DFT results

[PET-MAD-S 1.6+D3(BJ) (machine-learned potential)] ordered Mg0.4Hg0.2Zn0.4Se (space group I-4m2, no. 119): shear modulus (Hill average) = 20.25 GPa, Young's modulus (Hill average) = 54.04 GPa, elastic constant C11 = 87.18 GPa, elastic constant C12 = 27.88 GPa, elastic constant C13 = 46.26 GPa, elastic constant C33 = 73.32 GPa
[DFT-HSE06] Ti3Pt4 (space group I4/mmm, no. 139), uniaxial [100] strain of +0.8% (remark: without LO-TO splitting): highest zone-center phonon frequency = 288 cm-1
[DFT-r2SCAN] MgTaPd6 (space group P4/mmm, no. 123): resistivity from phonons at 300 K (in the basal plane) = 11.06 μΩ cm, resistivity from phonons at 300 K (along c) = 28.09 μΩ cm, electron-phonon coupling constant λ = 0.183, electrons' mean free path at 300 K = 22.10 nm
[PET-MAD-S 1.6 (machine-learned potential)] Rb2NaInI4 (space group P2/m, no. 10): volume = 43 Å³/atom